Compound	System	Method	Remark	Result
gaseous RhS2	name: rhodium disulfide	ωB97M-V without VV10//ωB97X-D3(BJ)	a ground state's spin is unsure; a species has a lower, rearranged form	dipole moment 2.52 D
gaseous MoCl(NMe2)4	-	PBE0-D3(BJ)	-	dipole moment 4.58 D; highest occupied molecular orbital (HOMO) energy -5.37 eV; theoretical ε_LUMO − ε_HOMO 3.56 eV; ZPE correction to the electronic energy 865.7 kJ/mol; standard molar entropy S°_m(298 K) 635 J/(mol K); strongest infrared absorption peak, harmonic wavenumber 984 cm-1
gaseous [Mg(OtBu)2]2	-	PBE0-D3(BJ)	-	dipole moment 0.04 D; highest occupied molecular orbital (HOMO) energy -6.69 eV; theoretical ε_LUMO − ε_HOMO 5.93 eV; ZPE correction to the electronic energy 1321.3 kJ/mol; standard molar entropy S°_m(298 K) 833 J/(mol K); strongest infrared absorption peak, harmonic wavenumber 1280 cm-1
an isolated pair of neutral Sn and Lu atoms	lowest electronic state found, positive if the Lu end is positive	scalar-relativistic r2SCAN	-	μ(R = 0.4 Å) 0.86 D; μ(R = 0.45 Å) 0.55 D; μ(R = 0.5 Å) 2.33 D; μ(R = 0.6 Å) 4.61 D; μ(R = 0.7 Å) 4.55 D; μ(R = 0.8 Å) 5.19 D